{"formula": "Sc-Pd-Ga compound Sc3Pd12Ga", "sg": "P4/mmm", "xc": "r²SCAN", "field gradient Vzz (Ga) [×10²¹ V/m²]": -0.83, "field gradient's asymmetry (Ga)": 0.00, "quadrupole coupling size (Ga) [MHz]": 3.43, "highest NQR line (Ga) [MHz]": 1.72}
{"formula": "LaYRu2Sn2", "sg": "Cm", "xc": "r²SCAN", "field gradient Vzz (La) [×10²¹ V/m²]": 16.9, "field gradient's asymmetry (La)": 0.49, "quadrupole coupling size (La) [MHz]": 84.2, "highest NQR line (La) [MHz]": 17.6, "field gradient Vzz (Y) [×10²¹ V/m²]": -4.98, "field gradient's asymmetry (Y)": 0.59}
{"formula": "Ti-Ta-W compound Ti2Ta3W", "sg": "P-1", "xc": "r²SCAN", "field gradient Vzz (W) [×10²¹ V/m²]": 2.66, "field gradient's asymmetry (W)": 0.87}
{"formula": "NaSrAsO4", "sg": "Pnma", "xc": "r²SCAN", "field gradient Vzz (Na) [×10²¹ V/m²]": -0.99, "field gradient's asymmetry (Na)": 0.72, "quadrupole coupling size (Na) [MHz]": 2.50, "highest NQR line (Na) [MHz]": 1.35, "field gradient Vzz (Sr) [×10²¹ V/m²]": 7.65, "field gradient's asymmetry (Sr)": 0.02}